DFT results

According to rev-vdW-DF2, the band of the rock of CH3 bonded to Si (the highest in wavenumber of 4 such; one mode per cell) at the reacting site after the step O-H* + SiMe3Cl → O-SiMe2Cl* + CH4 on α-cristobalite SiO2(101) surface with 4.9 single silanol groups per nm² (supercell cross-section 1.6 nm²) (remark: not checked against measurements; the product may have lower forms) has an IR intensity per cell with the field normal to the surface of 1.0 km/mol.